DFT results

We ran r2SCAN ΔSCF on r2SCAN+rVV10 geometries on a surface Al atom (bonded to 5 O; 1.9 Å below the adsorbate-free surface's top heavy atom) beside intact adsorbed AlMe2(OiPr) on OH-terminated amorphous Al<sub>2</sub>O<sub>3</sub> (7.2 OH nm⁻²) (areal coverage of 0.90 per square nanometer) (remark: its lab check passed, but had no case like this; one small patch, and a learned potential made the glass; the surface is metastable, as it has a lower form; a bond of the surface opens) and found that its Al 2p3/2 binding energy shift relative to the substrate peak is 0.65 eV, its initial-state term of ΔE<sub>B</sub>(Al 2p3/2) relative to the substrate line is 0.37 eV and its Al 2p3/2 final-state shift vs. the substrate line is 0.28 eV.